Computed values

single interstitial Mo atom in a-Nb2O5, charge +4, mean over cells' lowest sites; DFT (r2SCAN) (remark: a learned potential made the glass; charge or spin leaves the guest in some cells); Bader charge of Mo 2.44 e; total spin magnetic moment 1 μB
clean (110) surface of tantalum, reaction aniline → C6H6N* + H* (by C-H scission), 1.23 nm² cell, gas at 10 Pa; transition-state theory on optB88-vdW//r²SCAN+rVV10 (remark: r2SCAN+rVV10 missed its lab check on sticking probabilities); Arrhenius activation energy of the reaction from the adsorbed state at 250 °C 0.41 eV; base-10 logarithm of the unimolecular rate constant from the adsorbed state in s⁻¹ at 250 °C 8.8; log10 of the rate constant of the reverse reaction in s⁻¹ at 250 °C 2.2; log10 of the reactive sticking coefficient at 250 °C 0.0